Q: What does PBE give for the (010) surface of Ba3Al2Si2 (Immm) (12.8 Å film)?
A: The γ_surf is 0.73 J/m^2.

Task: estimate the r2SCAN result for hexagonal Mn4SbAs3 (P-6m2, no. 187).
Answer: DOS within ~0.4 eV of E_F 0.450 states/eV per atom, spin polarisation in the vicinity of the Fermi level 4.29 % and largest single-site spin moment (m_max) 3.580 Bohr magnetons

Task: estimate the PBEsol result for the (11-20) face of rhombohedral Sn2AuIrZr2 (R3m, no. 160) (6.8 Å slab).
Answer: γ_surf 1.84 J/m^2

Q: What does LDA (VWN) give for the point defect Al_Mo (q = 0) in cubic AlMoTi2 (Fm-3m, no. 225) (32 atoms/cell)?
A: The DOS within ~0.4 eV of E_F is 0.644 states/eV per atom.